## CdF$_{2}$, (111) thin film, around 10 angstroms thick, outermost fluorine swapped out for chlorine
HSE06@PBE results
ionization energy: 9.16 eV

## AuLaO$_{2}$ (No. 166), (11$\bar{2}$0) slab, 7.8 Å thick film
MS2 results
remark: doubtful: it includes the strain energy of another functional's geometry
surface energy: 0.69 J/m2

## ZrHfSe$_{4}$ (No. 119), (100) slab, 7.9 Å thick film
PBEsol results
ionization energy: 5.44 eV

## KC (No. 71), (100) slab, 9.3 Å thick film
PBEsol results
mean distance to the nearest neighbour: 2.090 Å
distance between the film's outermost nuclei: 6.956 Å
shortest distance between two atoms: 1.265 Å

## YSc4N5 (I4/m), (001) surface, 9.1 Å film
PBE results
ionization energy: 3.35 eV

## NbWMo2Ge4Si4 (P1)
SevenNet-l3i5 (machine-learned potential) results
volume: 14.7 Å³/atom

## Cd$_{3}$S$_{2}$Se (No. 139), substitutional As on the S site, dopant: As, 10%
r2SCAN results
remark: doubtful
density of states within about 0.4 eV of the Fermi level: 0.183 states/eV per atom

## Ga2AlPAs2 (P3m1)
PET-OMAD-S (machine-learned potential) results
energy of formation: -0.38 eV/atom